* O8 Si3 Ti1 [C2]: DFT (LDA) formation energy -3.15 eV per atom